Simulation summary

alpha-Al2O3, Cl–Ca defect pair (Cl_O–Ca_Al) by hybrid DFT (HSE06) (remark: shallow levels aren't counted) => maximum stable defect charge q 2 e, min. stable charge state 0 e
BaHf(BO3)2 (space group R-3c), K on Ba's site by DD-RSH-CAM (remark: further charges may be stable) => transition level ε(-/0) measured from the VBM 1.88 eV, transition level ε(-/0) measured down from the CBM 6.80 eV
Ba2Y(CO3)2F3 (space group Pbcn), O on the F site, site 8d at 0.09 0.15 0.58, in the growth that favours it most by r²SCAN with HSE06 band edges (remark: further charges may be stable) => energy of formation for net charge 0 with the electron chemical potential at the VBM 1.83 eV, energy of formation for net charge -1 with the electron chemical potential at the VBM 3.94 eV
Sr6Ga5N (space group R-3c), (0001) surface, terminated by half a plane of Sr, with 3 Ga beneath by DFT (r2SCAN) => WF 1.95 eV
2H-YCuO2 (space group P63/mmc), (10-11) surface, ending in half a plane of Y over O by DFT (r2SCAN) => Δz of surface Y (positive away from the slab center) -0.28 Å
BaAl2Se4 (space group P4/nbm), (310) surface, ending in 0.5 Se (out of 2 Se) over half a plane of Ba, 0.5 Se (out of 2 Se), half a plane of Al, 1.5 Se (out of 2 Se), half a plane of Ba, 1.5 Se (out of 2 Se) and 2 Al, from the bulk band edges by hybrid DFT (HSE06) => valence band maximum below the vacuum level 5.58 eV
Sr3Lu2O6 (space group I4/mmm), (103) surface, Sr-terminated, with 2 O beneath by DFT (r2SCAN) => Δz of surface Sr (positive away from the slab center) -0.29 Å
NdRhSi3 (space group I4mm), (001) surface, Rh-terminated, with 2 Si beneath by DFT (r2SCAN) => WF 4.50 eV